Computed values

When a gain peak (mostly the O-H stretch of OH bonded to Si) in the infrared difference spectrum (after less before, reacting groups only, field normal to the surface, 20 cm-1 line width) of the step O-H* + MoCl5 → O-MoCl4* + HCl on α-cristobalite SiO2(101) surface with 4.9 single silanol groups per nm² (1.6 nm² cell) is calculated with r²SCAN+rVV10 (remark: such values missed their lab check in r2SCAN+rVV10; the product may have lower forms), the harmonic wavenumber is 3815 cm^-1.